1. Na₂UTeO₇ [Ama2]: DFT-r2SCAN average QTAIM charge of Na 0.90 e, average QTAIM charge of U 3.06 e, average QTAIM charge of Te 3.49 e, average QTAIM charge of O -1.19 e